## monoclinic InBi3Te4 (Pm, no. 6)
G0W0@r²SCAN results
G0W0 band narrowing at the Fermi level (r2SCAN starting point): -5 %
occupied quasiparticle bandwidth from one-shot GW on r2SCAN: 6.41 eV
G0W0 quasiparticle weight at the Fermi level (r2SCAN starting point): 0.741

## tetragonal Bi2ZnSr (I4/mmm, no. 139)
G0W0@r²SCAN results
G0W0 band narrowing at the Fermi level (r2SCAN starting point): -5 %
occupied quasiparticle bandwidth from one-shot GW on r2SCAN: 5.40 eV
G0W0 quasiparticle weight at the Fermi level (r2SCAN starting point): 0.715